WC gives Ti4MoWAl6 [C2/m] (remark: doubtful: it includes the strain energy of another functional's geometry) a ΔE_mix vs. Cmmm Ti2MoAl3 and Cmmm Ti2WAl3 of 0.277 meV atom⁻¹.